Calculated properties

Formula; Case; Theory; Remark; Result
low-density non-crystalline InGaZnO4 (mass density 5.24 g/cm³); "Zn atom (with a share of the trapped electrons; neighbours O at 2.03, 2.13 and 2.15 Å; nearest metal Ga at 2.51 Å; 1.64 Å from the defect) at an O vacancy holding one H (charge -1; as H on metal; the missing O was bonded to 1 Ga and 2 Zn; nearest metals Zn at 1.6 Å, Ga at 1.7 Å, Zn at 2.1 Å, Zn at 2.8 Å and Zn at 3.7 Å)"; r²SCAN ΔSCF; "not checked against measurements; a learned potential made the glass; it may ionize in a larger cell; metals trap two of the electrons, and in HSE06 such forms are almost never as stable as charge +1; without the cell's charged background, about 0.2 eV higher per unit of positive charge"; ΔBE(Zn 2p) relative to the Zn mean in the defect-free film -0.05 eV
gas-phase dissociation OiPr → MeCHO + CH3; parent molecule: isopropoxyl radical; CCSD(T)//ωB97X-D3(BJ); not checked against measurements; bond strength (BDE, 0 K) 0.21 eV
one Zr atom on free-standing monolayer h-BN with a six-atom hole (one ring) whose 6 rim atoms each carry one H; activated state for permeation through the membrane; r²SCAN+rVV10; -; "atom–sheet distance, measured from the sheet's mid-plane 0.16 Å; Bader charge of Zr 1.09 e; Hirshfeld atomic spin moment, Zr 1.33 μ_B; net spin magnetization 2 μ_B; nearest-neighbor Zr–H distance 1.99 Å; nearest-neighbor Zr–N distance 2.29 Å"
Al(CH3)F2 adsorbed on Al/Co-terminated CoAl(110); -; optB88-vdW//rev-vdW-DF2; "the same calculation in rev-vdW-DF2 missed its lab check on binding energies; some starts fell apart, so it may be short-lived"; "harmonic Gibbs free energy of adsorption at 10 Pa and 200 °C -0.40 eV; harmonic Gibbs free energy of adsorption at 10 Pa and 300 °C -0.14 eV; harmonic Gibbs free energy of adsorption at 10 Pa and 400 °C 0.13 eV"
the reaction Mo((CH3)3CN)2(N(CH3)2)2* + O* → Mo((CH3)3CN)2(CH3NCH2)(N(CH3)2)* + OH* on Mo(110) precovered with 9.1 O per nm²; 1.75 nm² cell; rev-vdW-DF2; "this method missed its lab check on clean surfaces' barriers; the clean surface's cell may differ in width"; ΔE_TS relative to the clean surface (gas-phase reference for both) 2.11 eV
the reaction Si2H6* + Cl* → SiH3SiH2* + HCl* on Si-terminated tetragonal WSi2(112); -; optB88-vdW//rev-vdW-DF2; not checked against measurements; energy of reaction with all species adsorbed separately 0.65 eV
otherwise clean Al0.25Ga0.75N(10-10) surface; reaction H* + H* → H2(g) (recombinative desorption) at two bonded surface atoms (Ga-H and N-H), in-plane supercell area 1.29 nm²; r²SCAN+rVV10; one random arrangement of the alloy; "QTAIM (Bader) charge of the reacting Ga atom at the transition state 1.64 e; QTAIM (Bader) charge of the reacting N atom at the transition state -1.84 e"
clean (2×1)-reconstructed Si0.25Ge0.75(001) under −3.0% epitaxial strain, matched to Si; reaction PH3(g) → PH2* + H* (dissociative adsorption) at the two atoms of one dimer (bare Si and bare Si), in-plane supercell area 2.36 nm²; r²SCAN+rVV10; one random arrangement of the alloy; "interatomic distance of the newly created P-Si bond in the reaction product 2.27 Å; interatomic distance of the newly created H-Si bond in the reaction product 1.49 Å"
dissociative attachment process e + GeBrI3 → I + GeBrI2⁻ in the gas phase; -; ωB97M-V//ωB97X-D3(BJ); not checked against measurements; E_th (thermochemical, 0 K) -1.60 eV
solid Mo(C20H30Si)H2 (C20H30Si has SMILES Cc1c(C)c(C)[c-]([Si](C)(C)[c-]2c(C)c(C)c(C)c2C)c1C); molecular crystal, space group P-1, Z = 4 in the primitive cell, hypothetical structure based on the W analogue; PBE0-D4//rev-vdW-DF2; the same calculation in rev-vdW-DF2 missed its lab check on differences between like compounds; "sublimation energy excluding zero-point and thermal contributions 115.1 kJ/mol; sublimation enthalpy at 298 K from the static energy with a −2RT correction 110.1 kJ/mol; static sublimation energy (D4 dispersion term only) 128.8 kJ/mol"
the reaction Ti(NH3)Cl3* → TiCl3* + NH3* on N/Ti-terminated TiN(100); -; rev-vdW-DF2; -; "Ti-N bond length in the transition state (breaking bond) 3.86 Å; transition-state imaginary-mode wavenumber with immobile slab atoms, sign dropped 170 1/cm; q_ads(TS), net Bader charge -0.47 e; ΔE_ZPE‡ for the forward reaction -0.06 eV"
Gd-doped polar orthorhombic Hf0.5Zr0.5O2 (Pca2₁) with Gd on 6.25% of cation sites and charge-compensating vacancies on 1.56% of O sites; (001) film, 0% biaxial strain, Hf15Zr15Gd2O63 SQS cell, single domain, axis 1 = long axis, axis 3 ∥ P (fluorite reference); PBEsol; not checked against measurements; "e33 -1.39 C/m²; e31 -1.28 C/m²; e32 -1.53 C/m²; e15 -0.20 C/m²; e24 0.69 C/m²"